Calculated properties

formula; space group; case; theory; substitution energy [eV]
ZnHg₄SeTe₄; I4̄, tetragonal; point defect Ga_Hg, 1 of 12 replaced; GGA-PBEsol; 0.16
Nb₄SiC₂; Cmcm, orthorhombic; point defect Sb_Si, 1 of 6 replaced; r2SCAN+SOC; 2.08